Simulation summary

With DFT (LDA), we obtain for Ta3Mo5 (Im-3m) an electronic density of states near the Fermi level (within about 0.2 eV) of 0.489 states/eV per atom, a shear modulus (VRH average) of 107.7 GPa, a Young's modulus E in the Hill approximation of 284.7 GPa, a c11 of 462.5 GPa, a c12 of 168.2 GPa and a c44 of 87.21 GPa.